Calculated properties

Q: What does DFT (r2SCAN) give for Ga4Ti5O16 [#12]?
A: The enthalpy of formation is -2.82 eV/atom.

Q: What does r2SCAN+rVV10 with HSE06 band edges give for In2Se3-tet/SiH bilayer?
A: The Ec(In2Se3-tet) - Ec(SiH) is -1.36 eV.

Task: estimate the r2SCAN+rVV10 with HSE06 band edges result for cubic GaN(110) with a hexagonal BeO(11-20) overlayer.
Answer: Ev(BeO) - Ev(GaN) -1.67 eV and Ec(BeO) - Ec(GaN) 4.92 eV

Q: What does DFT (PBEsol) give for Cr5B6 [#65]?
A: The G-modulus is 229 GPa and the Young's modulus is 554 GPa.